1. cyclo[C(CH2CH3)(O)CCCCH] adsorbed on Ru(10-15): optB88-vdW//rev-vdW-DF2 (remark: the same calculation in rev-vdW-DF2 missed its lab check) formation energy (against CH4(g), H2O(g) and H2(g)) 6.70 eV
2. carbon adatom on carbon-precovered molybdenum (110) (8.9 × 10¹⁴ preadsorbed atoms/cm²), 1.12 nm² cell: rev-vdW-DF2 (remark: this method missed its lab check on clean surfaces; the surface itself rearranges; the layer rearranges into a higher form than its reference, and a lower one may exist; the layer has a lower arrangement that the search missed; may include a further rebuilding of the surface) formation energy (against CH4(g) and H2(g)) 0.88 eV, change in adsorption energy from the clean surface (positive if weaker) 0.01 eV
3. F_O in a-InGaZnO4, at an O site originally bonded to Ga at 1.86 Å, In at 2.17 Å, Zn at 2.18 Å, Zn at 2.19 Å, Fermi level at the conduction band minimum, against ½F2 and ½O2: r²SCAN (remark: a learned potential made the glass; not checked against measurements; one site in one model; in a larger cell the conduction band may take its electrons) formation energy (charge -1) 0.37 eV